TaFeGe in P4/nmm by DFT-r2SCAN => net moment 0.0 μB per atom
Ta2V4C3As3 in C2/c by DFT-r2SCAN => net moment 0.0 μB per atom
NaCu2HgCl6 in C2/c by r2SCAN+U+rVV10 => net moment 0.1 μB per atom
Pd14CuSn in Amm2 by DFT-r2SCAN => net moment 0.2 μB per atom
Rb2UPuO6 in Fm-3m by r2SCAN+U => net moment 0.4 μB per atom
Ce2SCl4 in C2/c by r2SCAN+U => net moment 0.3 μB per atom
Ca3Ni2 in Cmmm by DFT-r2SCAN => net moment 0.0 μB per atom
Sr3MgO in Pm-3m by r2SCAN+rVV10 => net moment 0.1 μB per atom